Calculated properties

TiN (Fm-3m), under a constant hydrostatic tension of 2 GPa, in shear on (110) along [1-10], other stresses relaxed, stress and strain counted from the hydrostatic state by DFT-r2SCAN (remark: not checked against measurements; in r2SCAN an instability sets in before the peak) → ideal shear strength (first peak of the true stress) 29.2 GPa, engineering shear strain at the peak stress 21 %
CCN on the γ-TiAl(110) surface terminated by Al by rev-vdW-DF2 → net Bader charge on the adsorbate -3.80 e, work function change on adsorption (one adsorbate per 1.37 nm²) -0.06 eV, highest harmonic wavenumber of the adsorbate 1148 cm-1
aluminum-doped ZrO2 in the polar Pca2_1 phase, Al on 6.25% of cation sites with compensating V_O on 1.56% of O sites, clamped to the polar phase's (111) plane at +2% biaxial strain, in its own lowest orientation, one quasi-random Zr30Al2O63 cell by r2SCAN+rVV10 (remark: not checked against measurements; the best-oriented polar phase is strongly distorted) → shortest edge of the pseudocubic cell 5.076 Å, middle edge of the pseudocubic cell 5.087 Å, longest edge of the pseudocubic cell 5.304 Å
amorphous Si3N4 with 4.3 NH2 and 4.3 NH per nm², reaction N-H* + HfCp(NMe2)3 → N-Hf(C5H5)(NMe2)2* + HNMe2 (HfCp(NMe2)3 = (cyclopentadienyl)tris(dimethylamido)hafnium) at a full inhibitor layer of methanesulfonic acid (bound by MeSO3H + NH2* → CH3SO3* + NH3; 3.4 per nm²), less one molecule per cell,, 1.16 nm² cell by HSE06-D3(BJ)//r2SCAN+rVV10 (remark: not checked against measurements; a spectator ligand has slipped on or left its metal; its edge-sharing tetrahedra may be unusually reactive; one patch of a glass that a learned potential made; the slab has a lower form) → reaction energy (from the separated reactants to the adsorbed products) 0.86 eV
Pt (Fm-3m), free-standing 1.76 nm thick (100) film, 9 atomic layers, 300 K, current along [011], by projection on atomic spheres by DFT-PBEsol → share of the ballistic conductance (layer 1 from the top) 10.4 %, share of the ballistic conductance (layer 2 from the top) 11.3 %, share of the ballistic conductance (layer 3 from the top) 11.7 %, share of the ballistic conductance (layer 4 from the top) 11.0 %, share of the ballistic conductance (layer 5 from the top) 11.3 %
a-SiO2 (4.1 OH/nm²), reaction O-[C4H12NSi]* + HfCp(OMe)3 → O-Hf(C5H5)(OMe)2* + [C4H12NSi]OMe (HfCp(OMe)3 = (cyclopentadienyl)trimethoxohafnium) at a full inhibitor layer of bis(dimethylamino)dimethylsilane (bound by SiMe2(NMe2)2 + H* → SiC4H12N* + C2H7N; 2.1 per nm²), 1.45 nm² cell by rev-vdW-DF2//r2SCAN+rVV10 (remark: not checked against measurements; an unconfirmed saddle; one patch of a glass that a learned potential made; the slab has a lower form) → transition-state energy (relative to the separated reactants) 1.12 eV, activation barrier (from the adsorbed state) 1.73 eV
hexagonal SiC (4H, P6₃mc) with 1.3×10²¹ As atoms/cm³ occupying 2.78% of the Si positions, periodic array of neutral dopants, site beside 4 C (quasi-cubic), at the undoped r2SCAN lattice, site symmetry 3m, no spin-orbit coupling by DFT-r2SCAN (remark: not checked against measurements; another form is close in energy, and other methods may prefer it) → Fermi level above the conduction band edge (undoped host with as many electrons in rigid bands) 0.378 eV, density of states at the Fermi level (undoped host with as many electrons in rigid bands) 7.7e+21 per eV per cm³
clean Si(001)-2×1, band of the antisymmetric Si-Cl stretch of Cl bonded to Si (one mode per cell) at the reacting site after the step SiH2Cl2(g) → SiHCl2* + H* (at neighbouring atoms of two dimers in one row (bare Ge and bare Ge)), 2.4 nm² cell by rev-vdW-DF2 (remark: the product may have lower forms) → mean length of the stretching bonds 2.068 Å
4H-SiC, v_C-v_Si, 4H polytype, charge -3, spin 1/2, on the hexagonal site of C and the quasi-cubic site of Si, about Cs symmetry, nucleus: Si with 4 C at 1.87 to 1.89 Å, 3.03 Å from the atom with the most spin by DD-PBE0 on HSE06 geometries → net spin on the atom (in its Voronoi cell) 0.018 electrons
HfO2 (Pca21), interstitial B by DD-RSH-CAM (remark: a lower state may be missing; this method missed its lab check) → highest stable charge 3 e, lowest stable charge -1 e
amorphous In-Ga-Zn oxide (In:Ga:Zn = 5:1:3), Ga atom (bonded to 5 O; to 6 O without the defect; 3.67 Å from the defect) at an O vacancy holding two H (charge 0; as two H on metals; the missing O was bonded to 3 In and 1 Zn; nearest metals In at 1.9 Å, In at 2.5 Å, In at 2.5 Å, Zn at 2.6 Å and In at 3.6 Å) by LAK on r2SCAN geometries (remark: such values missed their lab check; a learned potential made the glass; the sign means little, as η is near 1) → quadrupole coupling C_Q of ⁷¹Ga -17.3 MHz
zinc-blende CdTe (F-43m), H_i center, charge +1, C3v symmetry by RPBE at r2SCAN's lattice → bond length H-Te (at the defect, 64-site cell, one k-point) 1.685 Å
gas-phase reaction Si(CH3)3(OCH3) + Si(NH2)(OSiH3)3 → Si(CH3)3(NH2) + Si(OCH3)(OSiH3)3, second reactant: a molecular model of an amino group on oxide; surface modeled: silicon oxynitride by transition-state theory with Eckart tunneling on ωB97M-V//ωB97X-D3(BJ) (remark: not checked against measurements) → log10 of the rate constant in cm³ molecule⁻¹ s⁻¹ (100 °C, high-pressure limit) -30.5, log10 of the rate constant in cm³ molecule⁻¹ s⁻¹ (200 °C, high-pressure limit) -28.0, log10 of the rate constant in cm³ molecule⁻¹ s⁻¹ (300 °C, high-pressure limit) -26.4, log10 of the rate constant in cm³ molecule⁻¹ s⁻¹ (400 °C, high-pressure limit) -25.2
gaseous SnClBr2, name: dibromochlorotin by ωB97M-V//ωB97X-D3(BJ) → Br 4p share of the orbital emptied by vertical ionization 34 %, Sn 5s share of the orbital emptied by vertical ionization 26 %, Sn 5p share of the orbital emptied by vertical ionization 24 %, Cl 3p share of the orbital emptied by vertical ionization 13 %, root-mean-square radius of the orbital emptied by vertical ionization 2.2 Å
the reaction cyclo[CCH2CH2CHCCHCH2CH]* → cyclo[CCCH2CH2CCHCH2CH]* + H* on Ir(111) by rev-vdW-DF2 → C-H distance in the transition state (breaking bond) 1.46 Å, magnitude of the transition state's imaginary frequency (rigid slab) 726 cm-1, net Bader charge on the adsorbate in the transition state -0.44 e, zero-point correction to the forward barrier -0.10 eV
amorphous indium gallium zinc oxide with an atomic ratio of In:Ga:Zn = 1:3:2, O atom (bonded to 3 In and 1 Zn at 1.92 to 2.25 Å), defect-free, quenched sample 5 by r2SCAN with semicore states (remark: such values missed their lab check; a learned potential made the glass) → quadrupole coupling C_Q of ¹⁷O 1.29 MHz
INT2 for Si–O cleavage by HF in the SiO2 cluster model Si(OH)2F-OSiH3 in aqueous solution, 3 further explicit waters, etchant at 1 mol/L, associative path; at this point: adduct by ωB97M-V/SMD//B3LYP-D4 → Si-O Wiberg bond order (bond to the leaving group) 0.40, intrinsic atomic orbital charge on the central Si 1.98 e, intrinsic atomic orbital charge on the leaving O -0.86 e
Al_Hf in the TiN(001)–m-HfO2(010)–TiN(001) capacitor stack, 10.7 Å from the electrode's outer plane at interface 1, in the monoclinic HfO2, at a site bonded to 7 O, 9.4×10¹³ per cm² by DFT-HSE06 (remark: one site in one model; a hybrid's energy for a metal is a doubtful reference; not checked against measurements) → formation energy at the electrode's Fermi level (against fcc Al and hcp Hf) 1.62 eV
gas-phase reaction NiCp(NO) → Ni(NO) + Cp by ωB97M-V//PBE0-D3(BJ) (remark: not checked against measurements; spin-contaminated) → reaction enthalpy at 298 K 400.8 kJ/mol
amorphous InGaZnO4 (cooled at 270 K/ps), In atom (bonded to 5 O at 2.07 to 2.21 Å), defect-free, quenched sample 7 by r2SCAN with semicore states (remark: such values missed their lab check, which had only other elements; a learned potential made the glass) → quadrupole coupling C_Q of ¹¹⁵In 140 MHz
Ru(CH2CHCHCH2) adsorbed on Ru(10-11) by rev-vdW-DF2 (remark: this method missed its lab check) → formation energy (against Ru(s), CH4(g) and H2(g)) 3.00 eV
O-site N in amorphous Ga-Zn mixed oxide ([Ga]:[Zn] = 2:1), at an O site originally bonded to Ga at 1.86 Å, Ga at 1.92 Å, Ga at 2.02 Å by HISS (remark: a learned potential made the glass; not checked against measurements, and a related check on crystals missed; a single hole may be bound too weakly; one site in one model) → transition level below conduction band (0/-1) 1.72 eV, transition level above valence band (0/-1) 1.98 eV
the gas-phase reaction MoO2Br2 → MoOBr2 + O by ωB97M-V//PBE0-D3(BJ) (remark: not checked against measurements; unsure, as CCSD(T) disagrees) → reaction enthalpy at 298 K 557.5 kJ/mol
gaseous Mg(NCO)2⁻, doublet, anion of: bis(isocyanato)magnesium by ωB97X-D3(BJ) → Mg-N distance (center to ligand) 1.979 Å, N-Mg-N angle 115 degrees
amorphous indium gallium zinc oxide with an atomic ratio of In:Ga:Zn = 1:3:6, O atom (neighbours Ga at 1.90 Å (which has 5 O), Zn at 1.91 Å (4 O), Zn at 2.01 Å (5 O), Zn at 2.22 Å (4 O)), defect-free, quenched sample 4 by LAK ΔSCF on r2SCAN geometries (remark: not checked against measurements; a learned potential made the glass) → core-level O 1s binding-energy shift (relative to its element's mean in the defect-free film) 0.03 eV
TiSi2 (Fddd), Ag on Si's site, with a the shortest axis and c the longest by RPBE (remark: not checked against measurements) → formation energy relative to that of Ag's most stable site (extreme Ti-rich limit, where a native defect costs no energy) 0.00 eV, formation energy relative to that of Ag's most stable site (extreme Si-rich limit, where a native defect costs no energy) 3.14 eV, formation energy relative to that of Ag's most stable site (chemical potentials midway between their two extremes) 0.62 eV
RhAl (Pm-3m), unsupported Ø 0.95 nm nanowire with [100] axial orientation, made, 16 atoms per repeat, as Al8Rh8, 300 K, current along the wire by DFT-r2SCAN (remark: not checked against measurements) → ballistic conductance (Fermi level shifted by -0.2 eV) 8.90 G₀, ballistic conductance (Fermi level shifted by -0.1 eV) 8.60 G₀, ballistic conductance (Fermi level shifted by +0.1 eV) 6.31 G₀, ballistic conductance (Fermi level shifted by +0.2 eV) 5.85 G₀
Ag (Fm-3m), N in an interstitial site at the intrinsic (111) stacking fault by RPBE on rescaled r2SCAN geometries (VASP) (remark: not checked against measurements) → segregation energy (on the lowest site in the fault, negative if bound) -0.152 eV
an isolated pair of neutral K and Nb atoms, lowest electronic state found, relative to the separate atoms by scalar-relativistic LDA (remark: not checked against measurements) → interaction energy (0.25 Å apart) 8347.3 eV, interaction energy (0.3 Å apart) 5504.7 eV, interaction energy (0.35 Å apart) 3835.1 eV, interaction energy (0.4 Å apart) 2662.4 eV, interaction energy (0.45 Å apart) 1895.7 eV, interaction energy (0.5 Å apart) 1394.6 eV
decomposition of surface-bound SiHF2 to surface-bound SiHF and fluorine adatom on Rh(111) by optB88-vdW//rev-vdW-DF2 (remark: not checked against measurements) → reaction energy (each species adsorbed separately) 1.02 eV
bare Cu(111), ordered monolayer of the phosphonic acid C11H25O3P (R-PO(OH)2 → RPO3H* + ½ H2, R = undecyl), 5.21 molecules per nm², 2 per cell by optB88-vdW on rev-vdW-DF2 geometries (remark: this kind of calculation missed its lab check; such changes were mostly too negative; noisy by about 0.05 eV) → change in work function on coating -1.05 eV
near-interface oxygen vacancy in a-Al2O3/a-SiO2, 0.6 Å into the amorphous Al2O3 from interface 1, at a site bonded to 1 Al + 1 Si by DFT-r2SCAN (remark: one site in one model; shallow levels aren't counted; a lower structure may be missing) → stable charge with the Fermi level at the VBM of amorphous Al2O3 2 e, stable charge with the Fermi level at the CBM of amorphous Al2O3 0.00 e